DFT results

a-HfO2 with OH at 6.7 per nm², then chlorine-substituted (Cl for OH, 3.3 per nm²), recoil ejection of HfCl2 from the surface, outward-normal kick to the whole HfCl2 group incl. shared ligands, 5 Hf-O and 2 Cl-Hf bonds to the surface, Hf 3.39 Å below the highest atom, 1.19 nm² cell, 0 K, one trajectory, 19.18 eV recoil, departing fragment = kicked atoms plus ligands that stayed on them, minus any that broke away by r²SCAN molecular dynamics (remark: may be off, as the trajectory didn't conserve energy well; a learned potential made the glass) -> maximum force holding the departing fragment back 8.75 eV/Å, rise of the leaving fragment at the point of greatest force pulling it back 0.66 Å